Q: What does r²SCAN give for SrTi2Ir2 (space group I4/mmm, No. 139)?
A: The interband ε2 (3 eV) is 11 and the interband ε2 (5 eV) is 14.

Task: estimate the r²SCAN result for Sr2RhPdH6 (space group I4/mmm, No. 139).
Answer: interband ε2 (3 eV) 1.7 and interband ε2 (5 eV) 2.4

Task: estimate the r²SCAN result for Hf4C3N (space group Pm-3m, No. 221).
Answer: interband ε2 (0.5 eV) 18, interband ε2 (0.75 eV) 17, interband ε2 (1 eV) 11, interband ε2 (1.25 eV) 7.6, interband ε2 (1.5 eV) 7.6 and interband ε2 (2 eV) 8.4

Q: What does r²SCAN give for NbVB4 (space group Immm, No. 71)?
A: The interband ε2 (3 eV) is 10 and the interband ε2 (5 eV) is 9.4.